First-principles data

PET-OMat-S (machine-learned potential) predicts that Mn3NiAl4 (space group Pmmm) has a lowest q = 0 optical phonon frequency ν_opt (minus sign if imaginary) of -67.48 cm⁻¹.
PET-OMAD-S (machine-learned potential) predicts that orthorhombic HfZr₂N₂ (space group Immm, orthorhombic) has a lowest q = 0 optical phonon frequency ν_opt (minus sign if imaginary) of 134.3 cm⁻¹.
PET-OMat-S+D3(BJ) (machine-learned potential) predicts that monoclinic Mg₂MoO₄ (space group C2/c, monoclinic) has a lowest q = 0 optical phonon frequency ν_opt (minus sign if imaginary) of 140.8 cm⁻¹.
r²SCAN predicts that Ni3O (space group P6322) (remark: doubtful) has a lowest q = 0 optical phonon frequency ν_opt (minus sign if imaginary) of -86.17 cm⁻¹.
PBEsol predicts that tetragonal CaPdSi₂Ge (space group I4mm, tetragonal) has a lowest q = 0 optical phonon frequency ν_opt (minus sign if imaginary) of 97.48 cm⁻¹.
CHGNet 0.3.0 (machine-learned potential) predicts that wurtzite ZnS (+1.5% biaxial strain in the (11-20) plane) has a lowest q = 0 optical phonon frequency ν_opt (minus sign if imaginary) of 84.82 cm⁻¹.
MACE-MPA-0 (machine-learned potential) gives tetragonal La₂PdZnP₂O₂ (space group P4̄m2, tetragonal) a lowest q = 0 optical phonon frequency ν_opt (minus sign if imaginary) of 58.41 cm⁻¹.
MACE-MPA-0 (machine-learned potential) gives Co3BSn (space group Pm-3m) a lowest q = 0 optical phonon frequency ν_opt (minus sign if imaginary) of 130.4 cm⁻¹.
MACE-MPA-0 (machine-learned potential) predicts that Sn3SiO (space group Cmcm) (remark: doubtful: it relaxed to a cell whose proportions differ from the given one's by over 8%) has a lowest q = 0 optical phonon frequency ν_opt (minus sign if imaginary) of -227.7 cm⁻¹.
MACE-MPA-0 (machine-learned potential) predicts that monoclinic MgSn₅S₆ (space group C2/m, monoclinic) has a lowest q = 0 optical phonon frequency ν_opt (minus sign if imaginary) of -46.69 cm⁻¹.
PBEsol predicts that monoclinic Sr₄GeSeBr₂ (space group P2/m, monoclinic) has a lowest q = 0 optical phonon frequency ν_opt (minus sign if imaginary) of 51.00 cm⁻¹, a R at 589 nm of 27.54 %, a RI at 589 nm of 2.696, an optical extinction coefficient at a wavelength of 589 nm of 1.106, a RI at 193 nm of 1.929 and an optical extinction coefficient at a wavelength of 193 nm of 1.184.
MACE-MPA-0 (machine-learned potential) predicts that tetragonal Sr₂ScNbO₆ (space group I4/m, tetragonal) has a lowest q = 0 optical phonon frequency ν_opt (minus sign if imaginary) of -63.65 cm⁻¹.